Simulation summary

scission of surface-bound Al(CH2CHCH2)(CH3)2 into surface-bound Al(CH3)2 and CH2CHCH2 on the Al/Ni termination of NiAl(110) was studied in harmonic transition-state theory on RPBE//rev-vdW-DF2 (remark: the saddle has no imaginary mode on a rigid slab), where its log₁₀ of the forward rate constant k_f (s⁻¹) at 200 °C equals 11.7, its log₁₀ of the forward rate constant k_f (s⁻¹) at 300 °C equals 12.0, its log₁₀ of the forward rate constant k_f (s⁻¹) at 400 °C equals 12.2, its log10(k_rev/s⁻¹) at 300 °C, per site at unit coverages equals 7.9 and its log10 of the probability of reaction per surface impingement from the gas at 300 °C equals -7.1.
the surface reaction Me-amd(ads) + CH3OH(ads) → HMe-amd(ads) + CH3O(ads) on Ru(10-15) (HMe-amd: N,N'-dimethylacetamidine, Me-amd: N,N'-dimethylacetamidinate) was studied in harmonic transition-state theory on RPBE//rev-vdW-DF2 (remark: no saddle, as the path falls straight to the products), where its log10 of the forward rate constant in site⁻¹ s⁻¹ at 200 °C and unit coverages equals 6.9, its log10 of the forward rate constant in site⁻¹ s⁻¹ at 300 °C and unit coverages equals 7.7, its log10 of the forward rate constant in site⁻¹ s⁻¹ at 400 °C and unit coverages equals 8.3 and its log10(k_rev/s⁻¹) at 300 °C, per site at unit coverages equals 8.4.
dissociation of adsorbed SiH3I into adsorbed SiH3 and an adsorbed I atom on Si-terminated IrSi(011) (axes b < a < c) was studied in harmonic transition-state theory on RPBE//rev-vdW-DF2 (remark: the saddle has no imaginary mode on a rigid slab; it probably has a faster way to split; the saddle is mainly another motion than the bond's breaking; the reactant is unbound in this method, so this means little), where its log₁₀ of the forward rate constant k_f (s⁻¹) at 200 °C equals 11.6, its log₁₀ of the forward rate constant k_f (s⁻¹) at 300 °C equals 11.7 and its log₁₀ of the forward rate constant k_f (s⁻¹) at 400 °C equals 11.8.
Within harmonic transition-state theory on r²SCAN+rVV10//rev-vdW-DF2, the reaction Mo(acac)3* + O* → Mo(acac)2* + CH3C(O)2CHC(CH3)O* on Mo(110) (acac: acetylacetonate) (remark: the same calculation in rev-vdW-DF2 missed its lab check on barriers; a much lower path may exist; only an estimate, as no saddle converged) is found to have a log10 of the forward rate constant in site⁻¹ s⁻¹ at 200 °C and unit coverages of -11.1, a log10 of the forward rate constant in site⁻¹ s⁻¹ at 300 °C and unit coverages of -6.8, a log10 of the forward rate constant in site⁻¹ s⁻¹ at 400 °C and unit coverages of -3.8 and a log10(k_rev/s⁻¹) at 300 °C, per site at unit coverages of -4.1.
Within harmonic transition-state theory on RPBE//rev-vdW-DF2, the reaction CH3CHCHCH2* → CH2CHCHCH2* + H* on Ir(111) is found to have a log₁₀ of the forward rate constant k_f (s⁻¹) at 200 °C of 5.4, a log₁₀ of the forward rate constant k_f (s⁻¹) at 300 °C of 6.6, a log₁₀ of the forward rate constant k_f (s⁻¹) at 400 °C of 7.5 and a log10(k_rev/s⁻¹) at 300 °C, per site at unit coverages of 6.4.
scission of surface-bound CCHCHCHC into surface-bound CHCHC and CHC on Rh(211) was studied in harmonic transition-state theory on rev-vdW-DF2 (remark: this method missed its lab check on barriers), where its log₁₀ of the forward rate constant k_f (s⁻¹) at 200 °C equals 1.4, its log₁₀ of the forward rate constant k_f (s⁻¹) at 300 °C equals 3.5, its log₁₀ of the forward rate constant k_f (s⁻¹) at 400 °C equals 5.0 and its log10(k_rev/s⁻¹) at 300 °C, per site at unit coverages equals 1.8.
Within harmonic transition-state theory on RPBE//rev-vdW-DF2, the reaction Ni(CH3N(CH3)CH2C(CH3)O)(dmap)* → Ni(dmap)* + CH3N(CH3)CH2C(CH3)O* on Ni-terminated δ-Ni2Si(100) (axes b < a < c) (dmap: 1-dimethylamino-2-propoxide) (remark: the surface itself rearranges; the barrier may be too low, as DFT didn't follow the whole path; the barrier may be far too high, as the path may not begin at the reactant's lowest pose) is found to have a log₁₀ of the forward rate constant k_f (s⁻¹) at 200 °C of 11.1, a log₁₀ of the forward rate constant k_f (s⁻¹) at 300 °C of 11.4, a log₁₀ of the forward rate constant k_f (s⁻¹) at 400 °C of 11.6 and a log10(k_rev/s⁻¹) at 300 °C, per site at unit coverages of 1.0.
the reaction Mo(NH2)Br4* → Mo(NH)Br4* + H* on Mo/N-terminated β-Mo2N(001) was studied in harmonic transition-state theory on optB88-vdW//rev-vdW-DF2 (remark: the same calculation in rev-vdW-DF2 missed its lab check on barriers), where its log₁₀ of the forward rate constant k_f (s⁻¹) at 200 °C equals 0.7, its log₁₀ of the forward rate constant k_f (s⁻¹) at 300 °C equals 2.9, its log₁₀ of the forward rate constant k_f (s⁻¹) at 400 °C equals 4.5 and its log10(k_rev/s⁻¹) at 300 °C, per site at unit coverages equals 1.5.